First-principles data

- CaPb2Br2F4 in P4mm: r²SCAN+rVV10 theoretical energy band gap 3.58 eV
- Cs3TaTe4 in R3c: HSE theoretical energy band gap 2.30 eV
- Na6BiH2Br in Fm-3m: HSE theoretical energy band gap 1.93 eV
- Li2Po in Fm-3m: HSE theoretical energy band gap 2.69 eV
- Ag2HgGeSe4 in Pmn21: HSE theoretical energy band gap 0.58 eV
- copper zinc germanium sulfide (Cu2ZnGeS4) in P-42c: r²SCAN theoretical energy band gap 0.23 eV; vs experiment: Cu2ZnGeS4 (wurtz-stannite, Pmn21): band gap 2.25 eV (direct)
- LuBiO3 in R3c: r²SCANh theoretical energy band gap 4.25 eV
- Zn2SiSe4 in I-42m: r²SCANh theoretical energy band gap 3.19 eV
- K2Ti5O8N2 in C2/m: HSE theoretical energy band gap 3.39 eV
- rhombohedral K2Sn2O3: HSE theoretical energy band gap 1.64 eV
- KSnP in P-3m1: HSE theoretical energy band gap 1.30 eV
- NiCoFe4O8 in C2/m: r²SCAN+U theoretical energy band gap 1.56 eV